Relaxed structures from a DFT study of Bi on As's site at the As core of the 90° Shockley partial in GaAs (F-43m)

They can include metastable forms and reference structures, such as a clean host or a free molecule. Learned potentials proposed many of the starting structures, and made any amorphous part.

The defect in the dipole's cell (As287BiGa288, charge -2), relaxed in r2SCAN:
576
Lattice="19.6274 -19.6999 0.0151 21.968 19.6999 -0.0305 0 0 16.0337" pbc="T T T"
As 17.961 -10.263 0.003
As 24.872 -10.237 0.001
Ga 20.285 -9.441 0.006
As 20.328 -6.984 0.011
As 27.19 -6.996 0.005
Ga 22.648 -6.152 0.012
Ga 29.493 -6.223 0.015
Ga 8.601 -6.117 0.008
Ga 15.707 -6.149 0
As 29.534 -3.788 0.027
As 8.511 -3.659 0.011
As 15.839 -3.693 -0.001
As 22.769 -3.697 0.02
Ga 31.809 -2.996 0.046
Ga 3.817 -2.865 0.002
Ga 18.202 -2.879 0.011
Ga 25.089 -2.859 0.023
As 18.54 -0.436 0.014
As 25.341 -0.406 0.032
Ga 1.115 0.413 0.006
Ga 20.868 0.407 0.016
Ga 27.657 0.431 0.046
As 21.138 2.858 0.009
As 28.091 2.87 0.018
As 14.356 2.994 -0.006
Ga 16.642 3.734 0.004
Ga 23.469 3.696 0.018
Ga 30.486 3.662 0.015
As 30.56 6.136 -0.002
As 16.714 6.166 0
As 23.582 6.155 0.002
Ga 19.008 6.972 -0.005
Ga 25.91 6.979 0.008
As 12.129 9.409 -0.016
As 19.032 9.417 -0.013
As 25.947 9.441 -0.008
Ga 14.448 10.144 -0.008
Ga 21.325 10.258 -0.016
Ga 28.272 10.265 -0.006
As 14.436 12.56 -0.001
As 28.251 12.73 -0.019
As 32.177 -0.605 0.071
As 3.457 -0.414 0.068
Ga 7.914 0.399 0.054
Ga 13.887 0.612 0.277
Ga 11.644 0.607 1.308
Ga 12.183 -6.056 1.937
As 12.247 -3.573 1.85
Ga 31.014 0.327 1.949
Ga 39.257 0.423 1.909
As 10.963 2.929 1.896
Ga 8.697 7.014 1.946
As 20.012 15.978 1.95
As 16.95 -16.822 1.983
Ga 19.26 -15.992 1.998
As 19.16 -13.536 2.002
As 26.04 -13.503 1.988
Ga 14.453 -12.759 2.004
Ga 21.468 -12.714 2.005
As 14.463 -10.272 1.999
As 21.442 -10.259 2.008
As 28.297 -10.258 1.989
Ga 30.603 -9.507 2.004
Ga 9.817 -9.398 2.015
Ga 16.798 -9.44 2.011
Ga 23.745 -9.423 2.011
As 30.587 -7.087 2.014
As 16.845 -6.971 2.019
As 23.781 -6.973 2.015
As 9.834 -6.902 2.006
Ga 32.894 -6.389 2.009
Ga 19.186 -6.158 2.019
Ga 26.088 -6.15 2.013
As 32.86 -3.997 2.007
As 5.033 -3.666 2.014
As 19.316 -3.699 2.031
As 26.187 -3.7 2.026
Ga 35.119 -3.217 1.997
Ga 21.658 -2.863 2.031
Ga 28.495 -2.888 2.026
Ga 14.692 -2.817 1.983
As 21.944 -0.414 2.05
Ga 17.505 0.395 2.044
As 31.656 2.752 1.994
As 4.233 2.874 1.993
As 17.716 2.851 2.009
As 24.611 2.875 2.028
Ga 34.101 3.532 1.98
Ga 20.02 3.681 2.017
Ga 26.978 3.684 2.048
Ga 6.486 3.757 1.958
Ga 13.207 3.816 1.97
As 34.088 6.05 1.98
As 20.132 6.137 2.001
As 13.268 6.233 1.999
As 27.072 6.153 2.017
Ga 15.579 6.963 2.005
Ga 22.438 6.978 2.006
Ga 29.421 6.953 2.025
As 15.591 9.392 2.008
As 22.477 9.439 1.992
As 29.458 9.44 2
Ga 17.879 10.221 1.987
Ga 24.789 10.273 1.994
As 17.845 12.665 1.974
As 24.767 12.734 1.982
Ga 20.12 13.522 1.972
Ga 27.084 13.573 1.988
Ga 22.289 16.818 1.958
As 21.958 19.274 1.952
Ga 7.353 -2.789 2.056
Bi 34.609 -0.605 2.112
As 15.211 -0.407 2.066
As 28.706 -0.434 2.053
Ga 4.655 0.426 2.056
Ga 24.289 0.426 2.066
As 7.038 -0.335 2.198
As 11.754 -0.365 3.635
As 32.229 -0.65 3.807
Ga 11.196 -2.754 3.91
Ga 9.853 3.807 3.924
As 9.844 6.238 3.941
As 20.428 -16.819 4.004
Ga 22.723 -15.988 4.013
As 15.688 -13.52 4.004
As 22.621 -13.534 4.01
Ga 18.007 -12.705 4.009
Ga 24.913 -12.702 4.007
As 10.981 -10.27 4.013
As 24.883 -10.251 4.011
As 17.981 -10.249 4.01
Ga 13.303 -9.396 3.996
Ga 20.3 -9.431 4.013
Ga 27.181 -9.432 4.001
As 20.345 -6.977 4.017
As 27.201 -6.991 4.014
As 13.328 -6.905 3.978
Ga 29.504 -6.205 4.015
Ga 15.686 -6.116 4.022
Ga 22.661 -6.141 4.021
Ga 8.678 -6.003 4.016
As 29.539 -3.77 4.033
As 36.287 -3.842 4.02
As 15.784 -3.651 4.036
As 22.791 -3.69 4.028
As 8.705 -3.494 4.024
Ga 31.842 -3.054 3.999
Ga 3.792 -2.872 4.004
Ga 18.169 -2.861 4.033
Ga 25.113 -2.851 4.042
As 3.448 -0.417 4.004
As 38.297 -0.425 3.971
Ga 1.127 0.425 3.974
As 28.147 2.825 4.048
As 14.279 2.863 3.959
As 21.146 2.861 4.023
As 35.445 2.893 3.994
As 7.569 3.003 3.988
Ga 30.562 3.566 4.039
Ga 16.579 3.663 4.004
Ga 23.478 3.701 4.031
Ga 37.763 3.73 3.968
As 16.686 6.114 4.004
As 30.595 6.073 4.028
As 23.591 6.165 4.011
Ga 18.984 6.943 4
Ga 32.93 6.931 3.989
Ga 12.137 7.019 4.002
Ga 25.921 6.997 4.013
As 12.132 9.444 4.005
As 19.02 9.394 3.988
As 25.968 9.467 3.998
Ga 14.445 10.19 4.012
Ga 21.313 10.245 3.992
Ga 28.301 10.306 3.997
As 14.432 12.614 4.015
As 21.281 12.702 3.977
As 28.31 12.791 3.987
Ga 16.72 13.426 4.007
Ga 23.578 13.536 3.98
As 23.466 15.991 3.966
Ga 18.881 16.801 3.965
As 18.508 -0.418 4.101
As 25.432 -0.41 4.057
Ga 14.053 0.389 4.052
Ga 20.851 0.41 4.073
Ga 36.044 0.506 4.071
Ga 27.808 0.36 4.175
Ga 8.074 0.615 4.284
Ga 10.31 0.602 5.327
As 10.935 2.926 5.906
As 16.971 -16.82 6.011
Ga 19.276 -15.987 6.017
As 19.17 -13.53 6.017
As 26.045 -13.492 6.025
Ga 14.498 -12.712 6.01
Ga 21.477 -12.709 6.019
As 21.448 -10.253 6.019
As 14.484 -10.24 5.999
As 28.318 -10.24 6.002
Ga 9.816 -9.398 6.014
Ga 16.817 -9.427 6.014
Ga 23.751 -9.416 6.013
Ga 30.619 -9.45 6.019
As 16.863 -6.967 6.012
As 23.793 -6.966 6.022
As 30.623 -7.017 6.025
As 9.831 -6.904 6.018
Ga 32.927 -6.265 6.028
Ga 19.2 -6.154 6.02
Ga 12.178 -6.057 6.002
Ga 26.102 -6.14 6.021
As 32.909 -3.833 6.042
As 5.005 -3.691 6.002
As 19.334 -3.702 6.022
As 26.223 -3.696 6.035
As 12.231 -3.57 6.004
Ga 21.676 -2.864 6.032
Ga 35.14 -2.939 5.978
Ga 7.312 -2.807 6.005
Ga 28.515 -2.805 6.035
As 29.151 -0.466 6.039
As 34.968 -0.465 5.957
Ga 4.473 0.421 6.046
Ga 39.384 0.434 5.98
As 17.688 2.848 6.017
As 31.895 2.756 6.034
As 4.226 2.884 6.009
As 24.628 2.876 6.03
Ga 13.227 3.712 5.972
Ga 20.005 3.675 6.016
Ga 26.994 3.692 6.029
Ga 34.218 3.667 6.014
Ga 6.492 3.766 6.016
As 20.122 6.133 6.007
As 34.143 6.139 5.997
As 13.253 6.161 5.991
As 27.076 6.16 6.015
Ga 15.558 6.939 6.004
Ga 8.71 7.02 5.962
Ga 22.43 6.975 6.007
Ga 29.426 6.954 6.01
As 15.586 9.375 6.006
As 22.471 9.434 5.996
As 29.458 9.441 5.999
Ga 17.885 10.184 6
Ga 24.783 10.266 5.995
As 17.873 12.62 5.993
As 24.756 12.724 5.985
Ga 20.137 13.515 5.986
Ga 27.07 13.556 5.982
As 20.041 15.973 5.972
Ga 22.317 16.821 5.981
As 22.072 19.287 5.993
Ga 14.644 -2.789 6.061
As 6.754 -0.397 6.087
As 22.005 -0.42 6.05
Ga 17.313 0.405 6.09
Ga 24.343 0.42 6.059
Ga 32.603 0.351 6.059
As 14.921 -0.339 6.206
As 10.197 -0.387 7.635
As 36.287 -3.827 7.949
Ga 10.818 -2.775 7.909
Ga 36.014 0.389 7.919
Ga 9.867 3.779 7.926
As 20.433 -16.82 8.03
Ga 22.721 -15.987 8.029
As 15.68 -13.531 8.018
As 22.627 -13.53 8.025
Ga 18 -12.708 8.023
Ga 24.908 -12.665 8.018
As 10.977 -10.256 8.023
As 17.977 -10.248 8.023
As 24.888 -10.222 8.02
Ga 13.312 -9.422 8.006
Ga 20.299 -9.429 8.024
Ga 27.191 -9.414 8.007
As 20.343 -6.972 8.029
As 27.221 -6.971 8.023
As 13.358 -6.947 7.986
Ga 29.527 -6.176 8.037
Ga 8.599 -6.114 8.022
Ga 15.709 -6.145 8.018
Ga 22.664 -6.141 8.029
As 8.507 -3.656 8.027
As 15.838 -3.689 8.017
As 22.798 -3.687 8.038
As 29.578 -3.731 8.038
Ga 3.825 -2.862 8.026
Ga 18.202 -2.877 8.028
Ga 25.126 -2.845 8.032
As 18.537 -0.435 8.029
As 38.304 -0.438 7.979
Ga 20.862 0.41 8.025
Ga 27.904 0.354 7.964
As 28.161 2.828 8.017
As 35.448 2.819 8.004
As 7.623 2.886 7.997
As 21.137 2.861 8.02
As 14.353 2.992 8.009
Ga 30.571 3.562 8.018
Ga 16.637 3.735 8.018
Ga 23.468 3.701 8.018
Ga 37.752 3.708 7.995
As 30.599 6.073 7.999
As 9.838 6.214 7.962
As 16.712 6.167 8.012
As 23.579 6.16 8.012
Ga 32.927 6.95 7.995
Ga 12.135 6.995 7.99
Ga 19.008 6.968 8.013
Ga 25.907 6.984 8.01
As 12.132 9.428 7.999
As 19.038 9.409 8.008
As 25.945 9.446 8.002
Ga 14.444 10.184 8.003
Ga 21.328 10.256 8.002
Ga 28.272 10.268 7.998
As 14.434 12.613 8.007
As 21.298 12.71 7.994
As 28.249 12.733 7.992
Ga 16.716 13.436 7.974
Ga 23.595 13.543 7.995
As 23.493 15.997 7.989
Ga 18.89 16.793 7.977
Ga 31.895 -3.038 8.113
As 3.488 -0.409 8.105
As 25.493 -0.408 8.05
Ga 1.162 0.426 8.063
Ga 7.907 0.403 8.072
Ga 13.88 0.611 8.292
As 32.475 -0.643 8.426
Ga 11.638 0.608 9.323
As 34.72 -0.667 9.659
As 12.244 -3.57 9.867
Ga 35.142 -3.074 9.943
As 10.962 2.93 9.911
As 16.971 -16.825 10.028
Ga 19.274 -15.986 10.034
As 19.166 -13.532 10.028
As 26.046 -13.496 10.007
Ga 14.462 -12.749 10.021
Ga 21.473 -12.708 10.027
As 14.467 -10.265 10.019
As 21.449 -10.253 10.026
As 28.31 -10.243 10.008
Ga 30.616 -9.484 10.023
Ga 9.813 -9.389 10.028
Ga 16.802 -9.436 10.028
Ga 23.753 -9.414 10.028
As 30.613 -7.056 10.035
As 16.848 -6.968 10.036
As 23.798 -6.963 10.032
As 9.831 -6.896 10.022
Ga 19.188 -6.155 10.033
Ga 12.182 -6.053 9.955
Ga 26.108 -6.135 10.029
As 5.035 -3.666 10.038
As 19.32 -3.697 10.044
As 26.228 -3.681 10.04
Ga 21.662 -2.86 10.035
Ga 14.689 -2.816 9.999
As 21.957 -0.412 10.042
Ga 24.309 0.425 10.017
Ga 39.311 0.424 10.007
As 4.238 2.877 10.018
As 17.714 2.852 10.021
As 24.614 2.877 10.018
Ga 34.141 3.574 9.993
Ga 20.018 3.682 10.028
Ga 26.981 3.687 10.006
Ga 6.491 3.763 9.979
Ga 13.206 3.816 9.985
As 20.132 6.136 10.018
As 34.097 6.077 9.992
As 13.268 6.234 10.012
As 27.071 6.156 10.008
Ga 8.704 7.025 9.964
Ga 15.578 6.965 10.014
Ga 22.437 6.98 10.017
Ga 29.421 6.953 9.997
As 15.59 9.396 10.01
As 22.478 9.44 10.01
As 29.457 9.441 9.996
Ga 17.882 10.212 10.005
Ga 24.79 10.273 10.008
As 17.856 12.654 9.99
As 24.769 12.734 10.003
Ga 20.131 13.513 9.996
Ga 27.086 13.573 10.004
As 20.029 15.965 9.986
Ga 22.302 16.814 9.991
As 21.993 19.272 10.009
Ga 32.925 -6.357 10.05
As 32.915 -3.952 10.098
Ga 28.55 -2.866 10.059
Ga 7.354 -2.789 10.077
As 15.206 -0.406 10.079
As 28.92 -0.42 10.1
Ga 4.665 0.43 10.096
Ga 17.498 0.396 10.055
As 31.708 2.809 10.087
As 7.045 -0.334 10.223
Ga 31.296 0.383 10.283
As 11.755 -0.364 11.652
Ga 35.674 0.332 11.806
Ga 11.197 -2.753 11.928
As 38.085 -0.445 11.924
Ga 9.855 3.804 11.941
As 20.437 -16.823 12.035
Ga 22.728 -15.988 12.038
As 15.651 -13.57 12.023
As 22.621 -13.535 12.031
Ga 17.977 -12.733 12.029
Ga 24.913 -12.701 12.025
As 10.975 -10.262 12.026
As 17.966 -10.271 12.027
As 24.884 -10.25 12.028
Ga 13.299 -9.397 12.014
Ga 20.288 -9.444 12.029
Ga 27.182 -9.433 12.019
As 20.338 -6.986 12.031
As 27.203 -6.989 12.034
As 13.326 -6.905 11.995
Ga 29.51 -6.217 12.044
Ga 15.684 -6.118 12.038
Ga 22.656 -6.146 12.031
Ga 8.679 -6.002 12.035
As 36.259 -3.818 11.98
As 22.787 -3.693 12.035
As 8.707 -3.494 12.043
Ga 3.793 -2.875 12.031
Ga 18.167 -2.861 12.043
Ga 25.108 -2.854 12.035
As 3.445 -0.42 12.041
As 25.391 -0.404 12.034
Ga 1.121 0.419 12.031
Ga 27.722 0.432 12.039
As 35.368 2.789 11.98
As 14.28 2.863 11.974
As 21.145 2.86 12.031
As 28.098 2.876 12.037
As 7.572 3 12.006
Ga 16.581 3.663 12.017
Ga 23.476 3.703 12.024
Ga 37.704 3.665 11.989
As 16.687 6.114 12.015
As 30.563 6.139 12.024
As 9.844 6.234 11.957
As 23.591 6.165 12.019
Ga 18.986 6.941 12.019
Ga 32.915 6.942 11.996
Ga 12.137 7.013 12.016
Ga 25.921 6.995 12.014
As 12.132 9.436 12.019
As 19.021 9.392 12.009
As 25.969 9.464 12.008
Ga 14.451 10.164 12.023
Ga 21.314 10.242 12.013
Ga 28.301 10.305 12.001
As 14.439 12.581 12.035
As 21.282 12.699 12.004
As 28.312 12.789 12
Ga 16.705 13.442 11.992
Ga 23.58 13.531 12.003
As 23.467 15.986 11.998
Ga 18.859 16.806 11.974
As 29.558 -3.773 12.066
As 15.782 -3.652 12.051
Ga 31.866 -3.075 12.12
As 18.505 -0.418 12.106
Ga 14.054 0.39 12.068
Ga 20.847 0.41 12.064
Ga 30.487 3.666 12.062
Ga 8.081 0.613 12.307
As 32.26 -0.665 12.372
Ga 10.315 0.602 13.347
As 34.535 -0.638 13.708
As 10.938 2.925 13.923
As 16.94 -16.843 14.019
Ga 19.254 -16.004 14.031
As 19.15 -13.547 14.034
As 26.04 -13.501 14.042
Ga 14.442 -12.765 14.02
Ga 21.461 -12.721 14.035
As 14.459 -10.278 14.013
As 21.436 -10.264 14.035
As 28.304 -10.261 14.019
Ga 16.795 -9.452 14.028
Ga 30.605 -9.49 14.036
Ga 9.816 -9.398 14.033
Ga 23.74 -9.425 14.029
As 30.599 -7.068 14.048
As 16.851 -6.986 14.026
As 23.777 -6.974 14.037
As 9.832 -6.904 14.037
Ga 19.189 -6.166 14.034
Ga 26.085 -6.152 14.037
Ga 12.179 -6.057 14.02
As 5.01 -3.699 14.022
As 19.323 -3.71 14.034
As 26.183 -3.7 14.048
As 12.234 -3.57 14.021
Ga 35.07 -3.039 13.957
Ga 21.663 -2.872 14.039
Ga 7.315 -2.811 14.025
As 21.973 -0.424 14.048
Ga 24.291 0.434 14.04
Ga 39.191 0.392 13.98
As 17.692 2.85 14.033
As 4.231 2.878 14.028
As 24.599 2.883 14.038
Ga 34.056 3.549 13.984
Ga 13.23 3.709 13.989
Ga 20.011 3.671 14.032
Ga 26.951 3.71 14.043
Ga 6.494 3.76 14.034
As 20.126 6.131 14.026
As 34.073 6.06 13.991
As 13.255 6.157 14.006
As 27.062 6.173 14.029
Ga 15.563 6.927 14.019
Ga 8.704 7.003 13.978
Ga 22.436 6.969 14.025
Ga 29.404 6.99 14.026
As 15.589 9.359 14.021
As 22.474 9.428 14.016
As 29.45 9.464 14.015
Ga 17.878 10.197 14.011
Ga 24.787 10.257 14.014
As 17.852 12.641 13.995
As 24.758 12.716 14.005
Ga 20.12 13.523 14.002
Ga 27.073 13.547 14
As 20.008 15.982 13.99
Ga 22.287 16.823 13.996
As 21.945 19.279 13.993
Ga 32.911 -6.373 14.058
As 32.874 -3.974 14.109
Ga 28.491 -2.891 14.066
Ga 14.646 -2.788 14.078
As 6.759 -0.401 14.108
As 28.724 -0.437 14.075
Ga 4.481 0.416 14.069
Ga 17.321 0.406 14.105
As 31.624 2.76 14.053
As 14.926 -0.338 14.222
Ga 31.047 0.317 14.205
As 10.205 -0.388 15.653
Ga 35.574 0.383 15.793
Ga 10.822 -2.777 15.927
Ga 9.869 3.773 15.943
As 20.424 -16.829 16.034
Ga 22.714 -15.996 16.039
As 15.648 -13.557 16.027
As 22.617 -13.54 16.037
Ga 17.975 -12.726 16.036
Ga 24.898 -12.677 16.032
As 10.975 -10.272 16.038
Ga 13.306 -9.431 16.02
Ga 27.174 -9.436 16.022
As 13.357 -6.954 16.001
As 36.245 -3.817 15.968
As 38.037 -0.435 15.979
As 35.352 2.837 15.966
As 7.626 2.88 16.014
Ga 37.701 3.679 15.984
As 9.835 6.205 15.979
Ga 32.914 6.927 16.011
Ga 12.134 6.981 16.008
As 21.289 12.713 16.006
Ga 16.696 13.441 15.987
Ga 23.589 13.542 16.008
As 23.482 15.997 15.996
Ga 18.842 16.823 15.986
